Calculated properties

| Crystal | Symmetry | Case | Method | Result |
|---|---|---|---|---|
| AgNi8In3 | R3m, No. 160 | at 10 GPa | DFT (PBEsol) | calculated band gap Eg 0.00 eV |
| BeAg2SnTe3S | P1, No. 1 | - | MACE-MPA-0 (machine-learned potential) | formation energy from the elements -0.26 eV atom⁻¹ |
| MnPt6In | P4/mmm | - | DFT (PBEsol) | net magnetization 0.51 μB per atom |
| α-TiAu | - | -1.5% biaxial strain in the (110) plane | TM | electronic density of states near the Fermi level (within about 0.2 eV) 0.507 states/eV per atom; average electron speed at the Fermi level 4.034 10⁵ m/s; strain energy per atom 9.222 meV/atom; avg. in-plane stress (+ = tension) -5.657 GPa |